DFT results

- zirconium tungsten sulfide (ZrWS₅) (Pc): r²SCAN+rVV10 formation energy -1.19 eV per atom
- CrMn2Pd (Fm-3m): DFT (r2SCAN) formation energy -0.23 eV per atom
- intermetallic NiIn₂ (Fm3̄m): DFT (r2SCAN) formation energy -0.19 eV per atom
- Sc₂GeS₃ (P3̄m1): DFT (r2SCAN) formation energy -1.40 eV per atom
- cobalt tungsten nitride (Co₃WN₅) (Cm): DFT (r2SCAN) formation energy -0.07 eV per atom
- ruthenium silicide (Ru₆Si) (Cmcm): DFT (r2SCAN) formation energy -0.15 eV per atom
- lanthanum gold indium oxide (LaAu₂InO₄) (P2₁2₁2₁): DFT (r2SCAN) formation energy -1.73 eV per atom
- nickel niobium fluoride (NiNbF₈) (P1): r²SCAN+U+rVV10 formation energy -2.73 eV per atom
- PbNaCs₄NS₃ (P1̄): DFT (r2SCAN) formation energy -1.00 eV per atom
- cobalt platinum gallium telluride (CoPtGa₂Te₆) (C2/m): r²SCAN+rVV10 formation energy -0.34 eV per atom
- gold ruthenium oxide (Au₂RuO₅) (Imma): DFT (r2SCAN) formation energy -0.50 eV per atom
- intermetallic Nb₂MoZn₆ (Cmc2₁): DFT (r2SCAN) formation energy -0.19 eV per atom
- Ta2MnCo5B2 (P4/mbm): DFT (r2SCAN) formation energy -0.39 eV per atom
- barium yttrium tin selenide (BaY₂SnSe₆) (P2₁/m): DFT (r2SCAN) formation energy -1.69 eV per atom
- gallium aluminum oxide (GaAl₃O₆) (R3): DFT (r2SCAN) formation energy -2.99 eV per atom
- intermetallic Mn₃CoNi₂ (R32): DFT (r2SCAN) formation energy -0.01 eV per atom
- Zn3NiFe8O16 (C2): r²SCAN+U formation energy -1.65 eV per atom
- tungsten germanide (W₄Ge₃) (I4/mmm): DFT (r2SCAN) formation energy 0.30 eV per atom
- BiSnCdAgSr₂ (P3m1): DFT (r2SCAN) formation energy -0.64 eV per atom
- intermetallic ScZn₂ (P6₃/mmc): DFT (r2SCAN) formation energy -0.39 eV per atom
- CrNbN (P4/nmm): DFT (r2SCAN) formation energy -0.82 eV per atom
- strontium calcium ruthenium arsenide (SrCaRu₄As₄) (Cmmm): DFT (r2SCAN) formation energy -0.74 eV per atom
- yttrium chromium germanide (Y₆CrGe) (P2₁/m): DFT (r2SCAN) formation energy -0.21 eV per atom
- silver palladium niobium oxide (AgPdNbO₄) (Ama2), no spin: DFT (r2SCAN) formation energy -1.63 eV per atom